{"compound": "TaNb5N6", "space_group": "P-62m", "method": "GGA-PBEsol", "longitudinal wave speed c_L in a polycrystal [km s⁻¹]": 8.095, "transverse wave speed c_T in a polycrystalline solid [km s⁻¹]": 4.729, "θ_D from the mean sound velocity [K]": 714.4}
{"compound": "Cs2SeI4", "space_group": "I4/mmm, No. 139", "method": "LDA", "mean atomic volume [Å³/atom]": 45}